First-principles data

Within ωB97M-V/SMD//B3LYP-D4, the second intermediate in the aqueous cleavage of the Si-C bond of SiF3-CH2SiH3 (a cluster model of SiC or SiCO) by water (3 further explicit waters, in pure water, associative path; at this point: adduct) is found to have a Wiberg bond index of the Si–C bond to the leaving group of 0.75, a q_IAO(central Si) of 1.92 e, an IAO partial charge of the leaving carbon atom of -1.13 e and a Si-O WBO (newly formed bond) of 0.65.
Within HSE06, Hf diffusing interstitially in hexagonal La2O3 (path: the lowest for long-range travel within one plane, charge +4) (remark: not checked against measurements) is found to have a minimum eigenvalue of ΔP_ij = P_ij(saddle) − ⟨P_ij(ground state)⟩, averaged over orientations, P being the elastic dipole tensor (positive for expansion) of -0.6 eV, an intermediate principal value of the saddle-point elastic dipole tensor relative to the orientation-averaged ground state (positive = expansive) of 6.7 eV and a highest principal value of the activation elastic dipole tensor (saddle point minus orientation-averaged ground state, positive for expansion) of 9.2 eV.
the reaction Ni(PF3)4(g) + Al(CH3)3(g) + 3/2 H2(g) → NiAl(s) + 4 PF3(g) + 3 CH4(g) was studied in ωB97M-V with measured sublimation enthalpies and rev-vdW-DF2's formation energy of the solid (remark: this method missed its lab check), where its change in enthalpy on reaction, ΔH, at 298 K equals -1.95 eV.
Within RPBE//r²SCAN+rVV10, the ligand transfer F* + SiHCl(CH3)2 → Cl* + SiHF(CH3)2, which hands Cl to a top Si atom (originally bonded to 3 O and 1 F) on SiO2(101) (α-cristobalite) with 4.9 F nm⁻² (in-plane supercell area: 1.63 nm2) (remark: not checked against measurements) is found to have an E_ads of the reactant prior to reaction (more negative = stronger binding) of 0.21 eV, an energy change of reaction, separated reactants to products after desorption of 0.19 eV, an energy change from the separated reactants to the products as adsorbed, desorption not included of 0.35 eV and an E_des of the gaseous product of -0.16 eV.
Within LAK on r²SCAN geometries, an O atom (bonded to 4 Zn at 1.87 to 2.17 Å) in amorphous In-Zn oxide (In:Zn = 1:3) (defect-free, quenched sample 3) (remark: such values missed their lab check; a learned potential made the glass) is found to have a C_Q(¹⁷O) of 1.85 MHz.
Within scalar-relativistic r²SCAN, the Ca + Cd system (two neutral atoms in free space) (collision treated classically, repulsive wall only, lowest state found, as a function of relative translational energy) (remark: not checked against measurements) is found to have a momentum transfer cross-section σ_mt at a collision energy of 100 eV of 4.32 Å², a momentum transfer cross-section σ_mt at a collision energy of 300 eV of 2.57 Å², a momentum transfer cross-section σ_mt at a collision energy of 1000 eV of 1.38 Å² and a momentum transfer cross-section σ_mt at a collision energy of 3000 eV of 0.692 Å².
An O atom (bonded to Mo, and to Mg of the surface; O-Mo 1.71 Å, O-surface Mg 2.18 Å) of intact adsorbed MoO2Cl2 on bare MgO(100) (coverage 0.71 per nm²) was studied in r²SCAN ΔSCF on r²SCAN+rVV10 geometries (remark: not checked against measurements; a bond of the surface opens; less sure, as electrons probably drifted into a level that the hole pulls down), where its ΔBE(O 1s) vs. O bonded to Mo in MoO2Cl2(g) equals -2.61 eV and its final-state effect on the O 1s core-electron binding energy shift from O bonded to Mo in gaseous MoO2Cl2 equals -1.29 eV.
Within LAK, In4PdCa [No. 63] (r2SCAN-optimized geometry with lattice parameters a < c < b) is found to have an areal ballistic conductance for transport normal to the (001) plane of 0.442 ×10¹⁵ S/m², an areal ballistic conductance for transport normal to the (100) plane of 0.528 ×10¹⁵ S/m², an areal ballistic conductance for transport normal to the (010) plane of 0.380 ×10¹⁵ S/m², an areal ballistic conductance for transport normal to the (110) plane of 0.524 ×10¹⁵ S/m², an areal ballistic conductance for transport normal to the (101) plane of 0.510 ×10¹⁵ S/m² and an areal ballistic conductance for transport normal to the (011) plane of 0.446 ×10¹⁵ S/m².
Within transition-state theory on optB88-vdW//r²SCAN+rVV10, the reaction Mo(CO)6 → Mo(CO)5* + CO* at a full inhibitor layer of hexafluoroacetylacetone (enol) (bound by Hhfac → C5HO2F6* + ½ H2; 2.6 per nm²), less one molecule per cell, on bare Mo(110) (1.54 nm² cell, gas at 10 Pa) (remark: not checked against measurements; from a constrained structure, not a true saddle; the top may be a constrained point on the way into the layer; with estimated vibrations) is found to have an Arrhenius activation energy of the reaction from the adsorbed state at 250 °C of 0.56 eV, a log10 of the rate constant from the adsorbed state in s⁻¹ at 250 °C of 8.1, a log10 of the reverse rate constant in s⁻¹ at 250 °C of -8.6 and a log10 of the reactive sticking probability at 250 °C of -0.9.
Within RPBE//rev-vdW-DF2, the SiCl2N(CH3)2* → SiClN(CH3)2* + Cl* step on ruthenium/silicon-terminated CsCl-type RuSi(110) (remark: not checked against measurements) is found to have a Δ_rE for separately adsorbed species of 0.21 eV.
Within scalar-relativistic PBE0, the Ne + Sn system (two neutral atoms in free space) (lowest state found, impact parameter b = 0, vs. E_cm) (remark: not checked against measurements) is found to have a minimum approach distance at an energy of 1000 eV of 0.4978 Å and a minimum approach distance at an energy of 3000 eV of 0.3282 Å.
Within r²SCAN+rVV10, Er-doped polar orthorhombic Hf0.5Zr0.5O2 (Pca2₁) with Er on 12.5% of cation sites and charge-compensating vacancies on 3.12% of O sites (zero pressure, one Hf14Zr14Er4O62 SQS) is found to have an average dynamical charge of Er, Born (transverse) of 3.91 e, an average dynamical charge of Hf, Born (transverse) of 5.16 e, an average dynamical charge of Zr, Born (transverse) of 5.28 e and an average dynamical charge of O, Born (transverse) of -2.61 e.
4-layer WSe2 with AbA BcB CaC AbA stacking (registry given bottom first, anions in caps) was studied in HSE06 on r²SCAN+rVV10 geometries (remark: not checked against measurements), where its calculated band gap equals 1.68 eV.
Gd-doped polar orthorhombic Hf0.5Zr0.5O2 (Pca2₁) with Gd on 6.25% of cation sites and charge-compensating vacancies on 1.56% of O sites ((001) growth plane, +2% biaxial strain, disorder represented by a single quasi-random Hf15Zr15Gd2O63 supercell) was studied in HSE06 on r²SCAN+rVV10 geometries (remark: not checked against measurements; 4f levels left out), where its calculated band gap (counting any defect levels) equals 4.85 eV.
the •Si≡Si_2Ge defect in the near-interface region of nitrided SiO2 on Si-lattice-matched strained Si0.75Ge0.25(110) (1.0 angstroms inside the Si0.75Ge0.25 from interface 2) was studied in HISS (remark: one site in one model; the same calculation in HSE06 failed its lab check on Si and SiC), where its effective Hubbard correlation energy U of the defect at charge 0 equals 1.06 eV.
Within scalar-relativistic MP2, an isolated pair of neutral Cu and W atoms (lowest electronic state found, classical scattering by the repulsive part of the potential, by centre-of-mass energy) (remark: not checked against measurements; less sure, as one determinant describes the pair poorly) is found to have a momentum transfer cross-section σ_mt at a collision energy of 100 eV of 4.12 Å² and a momentum transfer cross-section σ_mt at a collision energy of 300 eV of 2.70 Å².
Ru_5 cluster on the clean distorted cubic TaN(100) surface (most favorable adsorption geometry found, cluster unreacted with the surface) was studied in PBEsol (remark: the same calculation in r2SCAN+rVV10 missed its lab check; rests on an intact structure that is metastable against reacting with the surface; a soft, vacancy-free slab, unlike the real crystal), where its −E_form per atom of the adsorbed cluster, relative to isolated adatoms (positive = stable) equals 0.71 eV and its detachment energy of one atom to an isolated adatom equals 1.29 eV.
The reaction MoCp2H2 → MoH(C5H5)2* + H* (MoCp2H2 = bis(cyclopentadienyl)dihydridomolybdenum) at a full inhibitor layer of acetic acid (bound by AcOH → C2H3O2* + ½ H2; 7.4 per nm²), less one molecule per cell, on bare W(110) (1.48 nm² cell) was studied in optB88-vdW//r²SCAN+rVV10 (remark: not checked against measurements; from a constrained structure, not a true saddle; its electronic state is in doubt; the inhibitors move aside, over an unknown barrier), where its TS energy relative to separated reactants equals 2.90 eV, its E_TS − E_IS, with the adsorbed state as initial state (IS) equals 3.46 eV and its transition-state energy difference between the inhibited and uninhibited surfaces (inhibited − uninhibited, each at its best site) equals 7.17 eV.
Within LAK on r²SCAN geometries, an In atom (bonded to 6 O at 2.03 to 2.33 Å) in amorphous In-Ga-Zn oxide (In:Ga:Zn = 1:1:4) (defect-free, quenched sample 3) (remark: such values missed their lab check, which had only other elements; a learned potential made the glass) is found to have a ¹¹⁵In quadrupolar coupling constant C_Q of -308 MHz.
Slip by 1/2[1-10] on (111) in InAs [F-43m] (in the shuffle set, with 10×10²⁰ free electrons per cm³) was studied in r2SCAN, where its magnitude of the slip displacement vector equals 4.320 Å.
Within r²SCAN+rVV10, wurtzite-structure AlN with 4.17% of its cation sites occupied by Dy (zero pressure, one Al46Dy2N48 SQS) is found to have a longitudinal sound velocity v_33^D of 10.30 km/s.
a slab model of the orthorhombic Pca21 HfO2 (001) surface (free-standing, 6 cation layers) (polar axis c, 1×2 cell, with 2 × (OH⁻ added on the positive face and H⁺ added on the negative face), doped with 1 Ta for Hf and 1 N for O per 52 Å² cell, dopants in the outermost cation layer at the polarization's positive face) was studied in r²SCAN+rVV10 (remark: not checked against measurements; includes a lasting rearrangement of the host; sensitive to the arrangement of H; the k-mesh can miss a band edge), where its IE (positive polar face) equals 6.42 eV, its IP (P⁻ surface) equals 5.90 eV, its electron affinity (EA) on the face with positive polarisation charge equals 2.25 eV, its E_ea (negatively polarised face) equals 1.73 eV and its calculated band gap (counting any surface states) equals 4.17 eV.
gas-phase bond cleavage in HfCl3(O2CH)⁻ yielding HfCl2(O2CH) + Cl⁻ was studied in ωB97M-V//ωB97X-D3(BJ) (remark: not checked against measurements), where its reaction energy for dissociation at 0 K equals 2.62 eV.
Within HSE06 on r²SCAN+rVV10 geometries, an (100)-oriented 180° domain boundary in polar orthorhombic HfO2, space group Pca2_1 (with the tetragonal pattern reversed and the polar layers in register, strained across the polar axis by 0% along a and +3% along b) (remark: not checked against measurements) is found to have a calculated band gap (of a single domain, on the supercell's k-mesh) of 6.05 eV, a calculated band gap (with the walls, on the supercell's k-mesh) of 6.00 eV, a valence band maximum referenced to the monodomain VBM of -0.01 eV and a CBM shift with respect to the single domain of -0.07 eV.